Simulation summary

When In2O3 (Ia-3) with H on 4.17% of the O sites (1.9×10²¹ cm⁻³) (periodic array of neutral dopants, at the undoped r2SCAN lattice, no spin-orbit coupling) is calculated with TASK on r2SCAN geometries (remark: the same calculation in HSE06 missed its lab check), the rigid-band blue shift of the absorption edge of the undoped host at the same electron density is 1.623 eV, the optical mass for the same number of electrons added to the frozen bands of the undoped host is 0.461 m_0 and the unscreened intraband plasma energy ħω_p of the dopant-free host with the Fermi level rigidly shifted to the same electron density is 2.39 eV.